Computed values

At the r2SCAN+rVV10 level, HfTaTe2Se2 [Cm] shows a ΔHf of -0.92 eV/atom.